MgNb₂Co₃Sb₃ (Cc)
functional: r²SCAN
average Bader volume of Mg: 5.7 Å3
average Bader volume of Nb: 15.1 Å3
average Bader volume of Co: 15.4 Å3
average Bader volume of Sb: 25.0 Å3

Th₂TaVN₆ (P2₁/c)
functional: r²SCAN
density of states at the Fermi energy including spin-orbit interaction: 0.003 per eV per atom

EuTaO4 (C2/c)
functional: r²SCAN
electron effective mass mn* (density of states): 6.8 m0
conduction band effective density of states Nc at 300 K: 4.4e+20 cm^-3
energy separation to the next conduction band of the same spin: 0.00 eV
energy of the opposite-spin conduction band minimum above the CBM: 3.59 eV
hole eff. mass: 3.2 m0
mh* (DOS): 2.1 m0

GdOS (Cmce)
functional: r2SCAN shifted to the HSE06 gap
refractive index at 589 nm for light polarized along a: 2.21
index of refraction for b-polarized light (589 nm): 2.52
refractive index for 589 nm light polarised parallel to the c-axis: 2.53